Calculated properties

crystal, case, functional, remark, result
decomposition of adsorbed SiH(CH3)3 to adsorbed SiH(CH3)2 and adsorbed CH3 on Ir(111) with 7.8 preadsorbed Cl atoms per nm², lateral cell area: 1.03 nm², rev-vdW-DF2, "the saddle has no imaginary mode on a rigid slab; the layer rearranges into a higher form than its reference, and a lower one may exist; the search may have missed a lower arrangement of the layer; the saddle is mainly another motion than the bond's breaking", "length of the breaking C-Si bond in the transition state 3.10 Å; Q_ads^TS (Bader, net) 0.42 e; ΔZPE‡ (forward) 0.01 eV"
reaction SiH3CH3* → CH3* + SiH3* on Si-terminated tetragonal WSi2(112) precovered with 4.8 CH3 per nm², lateral cell area: 1.24 nm², rev-vdW-DF2, "the surface itself rearranges; the layer rearranges into a higher form than its reference, and a lower one may exist; DFT didn't follow the whole path; further bonds break past the saddle", "length of the breaking C-Si bond in the transition state 2.25 Å; ν‡ (magnitude of the imaginary frequency, fixed slab) 231 cm-1; Q_ads^TS (Bader, net) -0.60 e; ΔZPE‡ (forward) -0.08 eV"
reaction cyclo[C(CH3)(NCH3)N(CH3)SiH]* → SiHN(C(CH3)(NCH3))(CH3)* on Ni/Si-terminated NiSi(010) (axes b < a < c), -, rev-vdW-DF2, -, "length of the breaking C-Si bond in the transition state 2.20 Å; ν‡ (magnitude of the imaginary frequency, fixed slab) 267 cm-1; Q_ads^TS (Bader, net) -0.79 e; ΔZPE‡ (forward) -0.01 eV"
dissociation of adsorbed SiICH3 into adsorbed CH3 and SiI on Si-terminated ZrSi2(021) (lattice parameters c < a < b), -, rev-vdW-DF2, -, "length of the breaking C-Si bond in the transition state 2.26 Å; ν‡ (magnitude of the imaginary frequency, fixed slab) 222 cm-1; Q_ads^TS (Bader, net) -0.53 e; ΔZPE‡ (forward) -0.04 eV"